Simulation summary

Crystal	Case	Theory	Remark	Ti 2p3/2 core-level shift with respect to the substrate line [eV]	Initial-state component of the Ti 2p3/2 binding energy shift with respect to the substrate line [eV]	Final-state contribution to the Ti 2p3/2 core-level shift relative to the substrate peak [eV]
clean (101) face of TiO2 in the anatase structure	surface Ti atom (bonded to 5 O, and to N of the adsorbate; 0.7 Å below the adsorbate-free surface's top heavy atom) beside intact adsorbed pyridine, θ = 0.86 nm⁻²	r2SCAN ΔSCF on r2SCAN+rVV10 geometries	less sure for a transition metal in a compound	-0.01	-0.13	0.12